DFT results

- bare monoclinic HfO2(-111), C atom (bonded to 3 H and Al) of intact adsorbed AlMe2(OiPr), coverage 0.76 per nm²: r²SCAN ΔSCF on r²SCAN+rVV10 geometries (remark: its lab check passed, but had no case like this) core-level C 1s binding energy (from the vacuum level of the adsorbate-free surface, calibrated to one measured line) 288.50 eV
- clean Mo(110) surface, C atom (bonded to H, 2 C and Ru; one of 3 alike) of intact adsorbed (benzene)(1,3-cyclohexadiene)ruthenium, coverage 0.89 per nm²: RPBE ΔSCF on r²SCAN+rVV10 geometries (remark: its lab check passed, but had no case like this; partly dissociated, with a bond stretched by over 18%; a charge-transfer final state, so the main line may lie higher) core-level C 1s binding energy (from the Fermi level, calibrated to one measured line) 284.34 eV